First-principles data

Crystal  Space group  Case  Theory  Remark  Result
ZB gallium monoarsenide  -  B at the Ga position adjacent to a vacant Ga site (B(Ga)–Va(Ga)), charge 0, spin 3/2, about Cs symmetry, nucleus: As with 4 Ga at 2.45 to 2.47 Å, 7.27 Å from the atom with the most spin, mean of 2 alike  r2SCAN on HSE06 geometries  the ground state is unsure; rough, as it's sensitive to the k-mesh  quadrupole coupling eQVzz/h of ⁷⁵As 18.8 MHz
rutile germanium(IV) oxide  -  As at the Ge position adjacent to a vacant Ge site (As(Ge)–Va(Ge)), charge -2, spin 1/2, about C1 symmetry, nucleus: As with 6 O at 1.71 to 1.93 Å, part of the defect, 4.41 Å from the atom with the most spin  PBEsol on HSE06 geometries  -  quadrupole coupling eQVzz/h of ⁷⁵As 67.4 MHz; net spin on the atom (in its Voronoi cell) 0.000 electrons
diamond cubic elemental silicon  Fd-3m  As at a substitutional site adjacent to S at a substitutional site (As(Si)–S(Si)), charge 0, spin 1/2, about Cs symmetry, nucleus: As with 3 Si at 2.37 Å, part of the defect, 4.01 Å from the atom with the most spin  r2SCAN on HSE06 geometries  the cell is far too small for this state  quadrupole coupling eQVzz/h of ⁷⁵As -101 MHz; net spin on the atom (in its Voronoi cell) 0.007 electrons